r²SCAN run on melt-quenched amorphous InGaZnO4 (quench rate 3 K/ps), O atom (bonded to 4 Zn; 2.91 Å from the defect) at an O vacancy (charge +2; the missing O was bonded to 2 In, 1 Ga and 1 Zn; nearest metals Zn at 2.0 Å, In at 2.4 Å, Ga at 2.6 Å, In at 2.8 Å and Zn at 3.2 Å) (remark: not checked against measurements; a learned potential made the glass; without the cell's charged background, about 0.2 eV higher per unit of positive charge; with the core hole its sign may differ) finished: initial-state oxygen 1s core-electron binding energy minus its mean value in the film without defects = -0.18 eV, initial-state O 1s core-level binding energy shift relative to the same atom in the defect-free structure = 0.18 eV